Calculated properties

crystal & space group & case & functional & remark & result \\
\hline
free-standing 2H-WTe2 monolayer with an Te interstitial inside the layer & - & - & r2SCAN+rVV10 & the same atoms are lower as another defect; not checked against measurements & formation energy when neutral (from solid Te) 3.55 eV \\
ZnO (zinc monoxide) & - & indium at the zinc position complexed with nitrogen at the oxygen position, charge 0, atom: N with 3 Zn at 1.93 Å and 1 In at 2.04 Å, part of the defect & r2SCAN meta-GGA & - & Bader charge of N (ground state) -1.48 e \\
the gas-phase dissociative electron attachment e⁻ + BHBr → BH⁻ + Br & - & - & CCSD(T)//ωB97X-D3(BJ) & not checked against measurements & thermochemical threshold energy at 0 K 3.39 eV \\
Co (cobalt metal) & P63/mmc & free-standing [10-10] NW (diameter 0.43 nm), 6 atoms per repeat & r2SCAN on rescaled PBEsol geometries & this method missed its lab check on elements' work functions & work function 3.97 eV \\
vapor-phase ligand metathesis of RhCl(PF3)2 with AlH(CH3)2 giving RhH(PF3)2 and Al(CH3)2Cl & - & - & PBE0-D3(BJ)//ωB97X-D3(BJ) & not checked against measurements & reaction enthalpy at 298 K -76.5 kJ/mol \\
gaseous Sb(OMe)3 & - & name: trimethoxoantimony & ωB97M-V//ωB97X-D3(BJ) & - & O 2p share of the orbital emptied by vertical ionization 55 %; Sb 5p share of the orbital emptied by vertical ionization 16 %; Sb 5s share of the orbital emptied by vertical ionization 12 %; H 1s share of the orbital emptied by vertical ionization 8 %; C 2p share of the orbital emptied by vertical ionization 6 %; root-mean-square radius of the orbital emptied by vertical ionization 1.9 Å \\
+2 charged peroxide defect (self-trapped holes) in amorphous indium gallium zinc oxide (In:Ga:Zn = 2:3:1) & - & on atoms within a few Å of an O site at the top of the valence band, originally bonded to Ga at 1.80 Å, Ga at 1.90 Å, Ga at 2.01 Å & HSE06 hybrid DFT & a learned potential made the glass; not checked against measurements, and a related check on crystals missed; one site in one model & transition level below conduction band (+2/0) 2.01 eV; transition level above valence band (+2/0) 0.46 eV \\
amorphous HfO2 with 6.7 OH per 100 Å² of surface & - & reaction [C4H12NSi]* + Ru(tmm)(CO)3 → [C4H12NSi]Ru(tmm)(CO)2* + CO (Ru(tmm)(CO)3 = tricarbonyl(trimethylenemethane)ruthenium) at a full inhibitor layer of bis(dimethylamino)dimethylsilane (bound by SiMe2(NMe2)2 + H* → SiC4H12N* + C2H7N; 1.7 per nm²), less one molecule per cell,, 1.19 nm² cell, gas at 10 Pa & transition-state theory on ωB97M-V//r2SCAN+rVV10 & not checked against measurements; an unconfirmed saddle; one patch of a glass that a learned potential made; with estimated vibrations & log10 of the net rate per site in s⁻¹, ignoring competing reactions (150 °C) -18.1; log10 of the net rate per site in s⁻¹, ignoring competing reactions (250 °C) -14.6; log10 of the net rate per site in s⁻¹, ignoring competing reactions (350 °C) -12.3 \\
gaseous In(C5Me5)⁺ & - & doublet, cation of: (pentamethylcyclopentadienyl)indium & ωB97X-D3(BJ) & - & Hirshfeld charge on the In atom 0.54 e; Hirshfeld charge on the pentamethylcyclopentadienyl ligand 0.46 e; Hirshfeld spin population on the In atom 0.06; Hirshfeld spin population on the pentamethylcyclopentadienyl ligand 0.94 \\
2H-tungsten(IV) selenide & P63/mmc & tin at the tungsten position & r2SCAN+rVV10 & - & Bader charge of the Sn atom (defect charge +1) 1.31 e; Bader charge of the Sn atom (defect charge -1) 1.32 e; Bader charge of the Sn atom (defect charge -2) 1.36 e \\
an isolated pair of neutral B and W atoms & - & lowest electronic state found & scalar-relativistic r2SCAN & - & energy of the next electron configuration found above the lowest (1.6 Å apart) 0.68 eV; energy of the next electron configuration found above the lowest (1.8 Å apart) 0.02 eV \\
clean Ge(100)-p(2×2) surface with asymmetric dimers & - & Cl atom (bonded to Ge of the surface) of reacted HCl (split into Cl (on Ge) and H (on Ge)), coverage 0.78 per nm² & r2SCAN on r2SCAN+rVV10 geometries & other products may be lower & Bader charge of Cl (ground state) -0.57 e; Bader charge of Cl (with the core hole, counting its charge) 0.07 e; adsorbate's gain of Bader electrons with the core hole (which overstates the charge transfer) 0.36 \\
tetragonal (P42/nmc) HfO2 with N on 3.12% of the anion sites and compensating vacancies on 1.56% of the O sites & - & clamped to the polar phase's (111) plane at +2% biaxial strain, in its own lowest orientation, Hf32O61N2 cell & DFT (PBEsol) & not checked against measurements; the tetragonal cell is distorted, and is tetragonal only on average & shortest edge of the pseudocubic cell 5.067 Å; middle edge of the pseudocubic cell 5.101 Å; longest edge of the pseudocubic cell 5.175 Å \\
pre-reactive complex in the gas-phase insertion reaction of TiF4 with SiF2 to give Ti(SiF3)F3 & - & singlet & ωB97X-D3(BJ) & - & Ti-F distance (bond that the reaction breaks) 1.92 Å; Ti-F Mayer bond order (bond that the reaction breaks) 0.50; Ti-Si distance (bond that the reaction forms) 3.09 Å; Ti-Si Mayer bond order (bond that the reaction forms) 0.03; Si-F distance (bond that the reaction forms) 1.96 Å; Si-F Mayer bond order (bond that the reaction forms) 0.43 \\
HfO2 in the polar orthorhombic Pca2_1 structure with Sc replacing 6.25% of the cations and O vacancies on 1.56% (compensating) and 1.56% (uncompensated) of the O sites & - & stress-free, one quasi-random Hf30Sc2O62 cell, uniform polarization reversal with oxygen crossing the cation planes, through Pbcm & r2SCAN+rVV10 & not checked against measurements & switching barrier 166.4 meV per formula unit; energy of the reversed state relative to the start, with the dopants left in place 11.9 meV per formula unit; spontaneous polarization (half the charge switched along c) 67.4 μC/cm² \\
Ti substituting for Sc at the Σ5 (210)[001] symmetric tilt grain boundary in L12 Al3Sc & - & one solute atom per 1.12 nm² & r2SCAN meta-GGA & not checked against measurements & Rice-Wang change in the work of separation per solute atom (negative if embrittling) (solute at its most stable site on either fracture surface) -0.10 eV; change in the work of separation per area (solute at its most stable site on either fracture surface) -0.01 J/m²; free-surface segregation energy from a substitutional site in bulk Al3Sc (negative if bound) (solute at its most stable site on either fracture surface) -0.15 eV \\
the gas-phase dissociative electron attachment e⁻ + TiF3 → TiF2 + F⁻ & - & - & CCSD(T)//ωB97X-D3(BJ) & not checked against measurements & thermochemical threshold energy at 0 K 3.13 eV \\
one iridium atom on an unsupported 1T-phase ZrS2 monolayer with one sulfur vacancy on the upper side & - & - & RPBE on r2SCAN+rVV10 geometries & the same calculation in r2SCAN+rVV10 missed its lab check & binding energy (at its deepest site, against the free atom, positive if bound) 5.66 eV; energy relative to the free atom (at the transition state for passing through) -3.52 eV; energy relative to an adatom on the pristine sheet (at its deepest site) -1.09 eV; energy relative to an adatom on the pristine sheet (at the transition state for passing through) 1.05 eV \\
polar Pca2₁ orthorhombic ZrO2 & - & (011) film at -1% biaxial strain & r2SCAN+rVV10 & - & mean Born effective charge of Zr 5.38 e; mean Born effective charge of O -2.69 e \\
Ti_4 cluster on the clean GaN(10-10) surface & - & lowest form found, unreacted with the surface & HSE06+D3(BJ)//r2SCAN+rVV10 & the same calculation in r2SCAN+rVV10 missed its lab check; a much lower form may have been missed; rests on an intact structure that is metastable against reacting with the surface; the flat form isn't level & binding energy per atom against isolated adatoms (positive if bound) 0.06 eV; binding energy per atom against free atoms (positive if bound) 4.21 eV; energy to split into adsorbed clusters of 2 and 2 atoms -0.88 eV \\
p(2×1)-O/Mo(110) (0.5 ML, threefold hollow) & - & O atom (bonded to C, and to 2 Mo of the surface) of intact adsorbed EtCOOH, coverage 0.89 per nm² & r2SCAN ΔSCF on r2SCAN+rVV10 geometries & not checked against measurements & core-level O 1s binding-energy shift (relative to O bonded to C in gaseous EtCOOH, after adding the adsorbate-free surface's work function) -0.06 eV; initial-state part of the O 1s shift (relative to O bonded to C in gaseous EtCOOH, after adding the adsorbate-free surface's work function) 3.08 eV; final-state (screening) part of the O 1s shift (relative to O bonded to C in gaseous EtCOOH, after adding the adsorbate-free surface's work function) -3.14 eV \\
RuCl2(CO)2 on N-precovered Ru(0001) (5.9 N/nm²) & - & 1.02 nm² cell & RPBE//rev-vdW-DF2 & the same calculation in rev-vdW-DF2 missed its lab check on clean surfaces & formation energy (against Ru(s), CH4(g), H2O(g), HCl(g) and H2(g)) 3.05 eV; change in adsorption energy from the clean surface (positive if weaker) 1.37 eV \\
H-terminated Si(001)-(2×1) & - & band of the Ge-H stretch of GeH bonded to three Si (one mode per cell) at the reacting site before the step BH3(g) + H* → BH2* + H2(g) (at a surface Ge atom next to Si), 2.4 nm² cell & rev-vdW-DF2 & - & mean length of the stretching bonds 1.553 Å \\
vapor-phase ligand metathesis of RuF5 with AlCl3 giving RuClF4 and AlCl2F & - & - & ωB97X-D3(BJ) & - & Ru-Cl distance (new bond in the first product) 2.14 Å; Ru-Cl Mayer bond order (new bond in the first product) 1.23; Hirshfeld charge on the Ru in the first product 0.91 e; Al-F distance (new bond in the second product) 1.64 Å; Al-F Mayer bond order (new bond in the second product) 1.15; Hirshfeld charge on the Al in the second product 0.64 e \\